Calculated properties

r2SCAN with spin–orbit coupling predicts that Cs1 Pd2 S3 (space group R-3m, no. 166) has a spin splitting ΔEVB of 0.00 meV, a valence-band spin-splitting coefficient α of 0.00 eV Å, a conduction-band spin splitting of 0.00 meV and a spin-splitting parameter α of the conduction band of 0.00 eV Å.
r²SCAN predicts that Bi1 F11 La2 (space group Ibam, no. 72) has a V/N of 17.7 A^3/atom.
r2SCAN with spin–orbit coupling predicts that Cl2 I1 In1 (space group C2/m, no. 12) has a spin splitting ΔEVB of 0.00 meV, a valence-band spin-splitting coefficient α of 0.00 eV Å, a conduction-band spin splitting of 0.00 meV and a spin-splitting parameter α of the conduction band of 0.00 eV Å.
r²SCAN gives In1 Sn1 (space group P21/m, no. 11) a ΔHf of 0.07 eV atom⁻¹.
r²SCAN predicts that Ce1 Ni1 Rh1 Si2 (space group P4/nmm, no. 129) has a ΔHf of -1.00 eV atom⁻¹.
r²SCAN predicts that Au1 La2 P3 Pd4 (space group P-4m2, no. 115) has an optical dielectric constant (real part, 633 nm) of 2.7 and an ε″(633 nm) of 12.
HSE gives F4 K3 Tl1 (space group I4/mmm, no. 139) a computed energy band gap of 5.15 eV.
r²SCAN gives NiRh2Ir9 (space group P4/mmm) a Ni-projected spin moment magnitude from a calculation with spin-orbit coupling of 0.77 Bohr magnetons and a total spin magnetic moment with spin-orbit coupling of 1.91 μB per formula unit.
r²SCAN predicts that Sr3Zn2Al2 (space group Pbcm) has an electron occupation of the 3d subshell per zinc atom of 10, a normalized first moment of the occupied Zn 3d projected density of states about EF of -7.40 eV, an electron occupation of the 3p subshell per aluminum atom of 3.5 and a normalized first moment of the occupied Al 3p projected density of states about EF of -1.50 eV.
r²SCAN predicts that Ca3Zn8 (space group Immm) has a CIELAB lightness L* of 90, a redness (a*) of 0.00, a yellowness (b*) of 8 and a C*ab of 8.
r2SCAN+rVV10 gives Br8 Ca2 Mg1 Pb1 (space group P2/m, no. 10) an effective hole mass parallel to b of 0.61 mₑ, a hole effective mass at 10° from [10−1] of 0.68 mₑ and a hole effective mass at 14° from [101] of 3.5 mₑ.
r²SCAN gives Al1 Hf1 Pd1 (space group Pnma, no. 62) a CIELAB lightness L* of 76, a redness (a*) of 4, a yellowness (b*) of 3 and a C*ab of 5.